| formula | symmetry | system | functional | remark | net moment [μB/atom] | experimental value |
|---|---|---|---|---|---|---|
| GdO3Y | P3m1, #156 | ε_[1-100] = +2%, uniaxial | r2SCAN | - | 1.40 | - |
| CoKO4Pb | Pnma, #62 | - | r2SCAN | - | 0.00 | - |
| Co3FeMnPd3 | P4mm, #99 | under biaxial strain of -0.8% in the (001) plane | RPBE | - | 1.60 | - |
| AlMn2Sb | P2_1, #4 | cell parameters taken from Mn2AlAs | PBEsol | - | 0.84 | - |
| CsVI3 | P63/mmc | spins ferromagnetic | LDA | - | 0.60 | - |
| Mn3Ge | Pm-3m | - | revPBE | - | 1.44 | Mn3Ge (D0_22, I4/mmm): saturation moment per atom = 0.23 μB (298 K, composition Mn3.4Ge) |
| MnSn2 | I4/mcm | -2.25% biaxial strain in the (100) plane, other dimensions held | PBEsol | - | 0.62 | - |
| F4NiSn | C2/c, #15 | - | r2SCAN | - | 0.00 | - |
| AlCr4CuS8 | F-43m, #216 | under biaxial strain of -1.5% in the (001) plane | PBE0 | - | 0.86 | - |
| Mn2As | P4/nmm | spins ferromagnetic | PBE | - | 1.63 | - |
| FePd2Pt | Pmmm | - | LDA | - | 0.96 | - |
| FeCo2 | P-6m2 | -2.4% biaxial strain in the (0001) plane | PBEsol | doubtful | 0.56 | - |
| Co4Pd | Cmcm, #63 | ε_[100] = -3%, uniaxial | PBE | - | 1.45 | - |
| Ba5Ni5Sb | P-6m2, #187 | - | PBE | - | 0.00 | - |
| Fe2MnNi6Pd3 | Pm, #6 | - | PBEsol | - | 1.19 | - |
| perovskite F3MnRb | - | ε_biax = -4.5% in the (001) plane, all other strains zero | PBE+U | - | 0.00 | - |